DFT results

SCAN+rVV10 run on Rh2In3 (space group P-3m1) finished: enthalpy of formation = -0.43 eV per atom